DFT results

AlB2-type TaB2 (-2% (11-20) biaxial strain) was studied in PBEsol, where its out-of-plane strain normal to (11-20) equals 1.204 %.